PBEsol predicts that the (20-21) facet of ordered Hf0.25Ti0.75 (P6_3/mmc) has a work function of 4.1 eV. HSEsol predicts that Tl8ZnSn7P8S32 (P1) has a bandgap calculated with spin–orbit coupling (SOC) of 2.22 eV, a D_calc of 4.59 g/cm³ and a ΔE vs. competing phases of 7 meV/atom. r²SCAN predicts that the (114) surface of Y3Pt4Si4 (Immm) has a work function of 4.0 eV. r²SCAN predicts that ordered Mg0.6Hg0.4Se (I-4m2) has a D_calc of 5.24 g/cm³, a ΔE vs. competing phases of 13 meV/atom and a cohesive energy of the solid of 2.84 eV atom⁻¹.